Within r2SCAN, MgP2Sn [I-42d] is found to have a highest polar longitudinal frequency of 388 cm-1.